{"formula": "gaseous RuBr", "case": "name: ruthenium monobromide", "xc": "PBE0-D3(BJ)//ωB97X-D3(BJ)", "remark": "not checked against measurements; includes a large, rough spin-orbit shift", "vertical ionization energy [eV]": 8.16, "ionization energy (adiabatic) [eV]": 8.06, "adiabatic electron affinity EA_ad [eV]": 1.36}